First-principles data

[HISS] Hf-site In near the a-HfO2/a-In2O3 interface, within a-HfO2, 2.2 Å beyond interface 1, first shell of 6 O (remark: one site in one model; shallow levels aren't counted): q(E_F = E_VBM), a-In2O3 = 1 e, most stable charge state when E_F lies at the CBM of a-In2O3 = -1 e